orthorhombic Pd2PtZr (Cmcm, No. 63) by PET-MAD-S 1.6 (machine-learned potential) → softest optical mode frequency at q = 0 (negative if unstable) 86.74 cm-1
SrCa4Bi2O2 (Pmm2) by r2SCAN → volume 25 Å^3/atom